Simulation summary

CH3CH(CH3)NCHCH3 adsorbed on Al/Cu-terminated η2-CuAl(001) (axes b < c < a)
functional: rev-vdW-DF2
shortest bond from adsorbate C to surface Al: 2.08 Å
shortest bond from adsorbate N to surface Al: 2.01 Å
C-C bond length within the adsorbate: 1.53 Å
C-N bond length within the adsorbate: 1.51 Å

CHCHCCH adsorbed on Al-terminated NiAl(100)
functional: rev-vdW-DF2
shortest bond from adsorbate C to surface Al: 1.99 Å
C-H bond length within the adsorbate: 1.10 Å
longest C-C bond length within the adsorbate: 1.51 Å

HiPr-amd adsorbed on Al-terminated Ni2Al3(10-11), HiPr-amd: N,N'-diisopropylacetamidine
functional: rev-vdW-DF2
shortest bond from adsorbate C to surface Al: 2.12 Å
shortest bond from adsorbate N to surface Al: 1.97 Å
longest C-C bond length within the adsorbate: 1.53 Å
longest C-N bond length within the adsorbate: 1.56 Å